According to GGA-PBEsol, half-Heusler ScPdBi [F-43m] has an E$_{f}$ of -0.9 eV atom⁻¹.

At the SOGGA level, monoclinic Sc-Au compound Sc$_{5}$Au [C2/m] shows an E$_{f}$ of -0.2 eV atom⁻¹.

According to r²SCAN, tetragonal GeIrPdSi [P4mm] has an E$_{f}$ of -0.2 eV atom⁻¹.

At the AM05 level, Al8P3As4Sb [Pm] shows an E$_{f}$ of -0.4 eV atom⁻¹.

At the r²SCAN level, tetragonal CaGe$_{2}$Zn$_{2}$ [I4/mmm] shows an E$_{f}$ of -0.4 eV atom⁻¹.

At the r²SCAN level, tetragonal Sr-Zr-Rh compound SrZrRh$_{2}$ [P4/mmm] shows an E$_{f}$ of -0.6 eV atom⁻¹.

According to DFT-LDA, CdMgSn [P4/nmm] (remark: doubtful: it includes the strain energy of another functional's geometry) has an E$_{f}$ of 0.0 eV atom⁻¹.

At the HSE level, hexagonal scandium hafnium oxide ScHfO$_{2}$ [P6$_{3}$/mmc] shows an E$_{f}$ of -2.5 eV atom⁻¹.

According to vdW-DF3-opt1, monoclinic HfS$_{4}$Se$_{2}$Zr$_{2}$ [Cm] has an E$_{f}$ of -1.6 eV atom⁻¹.

According to r²SCAN, tetragonal Pt-Mg-Ga compound Pt$_{2}$MgGa [P4/mmm] has an E$_{f}$ of -0.8 eV atom⁻¹.

At the AM05 level, Fe2P-type Pd$_{2}$Si shows an E$_{f}$ of -0.8 eV atom⁻¹. When Pd2Si (P-62m) is measured, the formation enthalpy is -240.2 kJ/mol, or -0.8297 eV/atom.

At the HSE level, tetragonal magnesium cadmium selenide Mg$_{3}$Cd$_{2}$Se$_{5}$ [I$\bar{4}$m2] shows an E$_{f}$ of -1.2 eV atom⁻¹.

At the GGA-PBEsol level, monoclinic As$_{2}$BGa$_{3}$N$_{2}$ [Cm] shows an E$_{f}$ of -0.2 eV atom⁻¹.

According to GGA-PBEsol, TaRhNi2 [I-4m2] has an E$_{f}$ of -0.4 eV atom⁻¹.

At the TM level, rhombohedral GePb$_{2}$Sn [R$\bar{3}$m] (remark: doubtful: it includes the strain energy of another functional's geometry) shows an E$_{f}$ of 0.3 eV atom⁻¹.

According to r²SCAN, monoclinic As$_{3}$BIn$_{4}$Sb$_{2}$ [Cm] has an E$_{f}$ of -0.1 eV atom⁻¹.

According to rSCAN, Ag2SnSb2 [R-3m] (remark: doubtful: it includes the strain energy of another functional's geometry) has an E$_{f}$ of 0.2 eV atom⁻¹.

At the SevenNet-l3i5 (machine-learned potential) level, orthorhombic V-Rh compound VRh [Pmma] shows an E$_{f}$ of -0.4 eV atom⁻¹.

At the SCAN level, hexagonal calcium copper aluminum silicide Ca$_{3}$CuAl$_{3}$Si$_{2}$ [P$\bar{6}$2m] shows an E$_{f}$ of -0.4 eV atom⁻¹.

At the r²SCAN level, hexagonal Mo-Pt compound MoPt$_{3}$ [P6$_{3}$/mmc] shows an E$_{f}$ of -0.2 eV atom⁻¹.

According to SOGGA, tetragonal cadmium mercury telluride CdHg$_{3}$Te$_{4}$ [I$\bar{4}$2m] has an E$_{f}$ of -0.2 eV atom⁻¹.

At the r²SCAN level, monoclinic O$_{8}$SeTe$_{3}$ [C2] shows an E$_{f}$ of -1.0 eV atom⁻¹.

At the GGA-PBEsol level, tetragonal Ag-Cu-Ga compound Ag$_{4}$Cu$_{2}$Ga [I4/mmm] shows an E$_{f}$ of 0.1 eV atom⁻¹.

According to MACE-MPA-0 (machine-learned potential), trigonal Al$_{2}$BInP$_{4}$ [P3m1] has an E$_{f}$ of -0.2 eV atom⁻¹.

At the rev-vdW-DF2 level, tetragonal BrHfI$_{5}$K$_{2}$ [I4mm] (remark: doubtful: it includes the strain energy of another functional's geometry) shows an E$_{f}$ of -1.5 eV atom⁻¹.

At the MS0 level, trigonal cesium potassium iodide Cs$_{2}$KI$_{3}$ [P$\bar{3}$m1] shows an E$_{f}$ of -1.8 eV atom⁻¹.

According to GGA-PBEsol, tetragonal Ti-Rh-Mn-Co compound Ti$_{6}$Rh$_{2}$Mn$_{3}$Co [I4mm] has an E$_{f}$ of -0.6 eV atom⁻¹.

According to SevenNet-0 (machine-learned potential), tetragonal AgIn$_{3}$Sb$_{2}$Te$_{2}$ [P$\bar{4}$m2] has an E$_{f}$ of -0.2 eV atom⁻¹.

At the DFT-LDA level, tetragonal rubidium lithium oxide RbLiO [P4/nmm] (remark: doubtful: it includes the strain energy of another functional's geometry) shows an E$_{f}$ of -1.6 eV atom⁻¹.

According to PET-OMat-S (machine-learned potential), tetragonal Mg-Cu-Zn compound Mg$_{4}$CuZn [I422] has an E$_{f}$ of -0.1 eV atom⁻¹.

According to r²SCAN, ZrMoP [P-62m] has an E$_{f}$ of -1.1 eV atom⁻¹.

At the r2SCAN+SOC level, hexagonal calcium copper boride CaCu$_{3}$B [P$\bar{6}$m2] shows an E$_{f}$ of 0.2 eV atom⁻¹.